InGaZnO4 with an amorphous structure, Zn atom (bonded to 5 O; 3.78 Å from the defect) at an O vacancy holding two H (charge 0; as two H on metals; the missing O was bonded to 2 In and 1 Ga; nearest metals In at 2.0 Å, Ga at 2.0 Å, In at 2.9 Å, Ga at 3.6 Å and Ga at 3.9 Å) | HSE06 on r2SCAN geometries (remark: such values missed their lab check; a learned potential made the glass; includes a lasting rearrangement of the glass) | C_Q (e²qQ/h) of ⁶⁷Zn 18.7 MHz